## hafnium tin sulfide HfSnS4 (space group P3m1)
HSE06+D3(BJ) results
theoretical largest energy gap near the Fermi level: 1.972 eV
theoretical occupied-unoccupied gap: 1.972 eV

## Al3BP3Sb (space group Amm2), tellurium-on-antimony substitution (Te_Sb), 1 in 4
mBJ results
theoretical largest energy gap near the Fermi level: 1.343 eV
theoretical occupied-unoccupied gap: 0.000 eV

## AlGeP (space group P3m1), lead-on-germanium substitution (Pb_Ge) (next to 1 Al and 3 Ge), 1 in 8
hybrid DFT (HSE06) results
theoretical largest energy gap near the Fermi level: 0.735 eV
theoretical occupied-unoccupied gap: 0.735 eV

## ordered Sn0.25Ge0.75Se0.75Te0.25 (space group Pm), antimony-on-germanium substitution (Sb_Ge) (site 3 of 3), 8.33% Sb
rev-vdW-DF2 results
theoretical largest energy gap near the Fermi level: 0.324 eV
theoretical occupied-unoccupied gap: 0.000 eV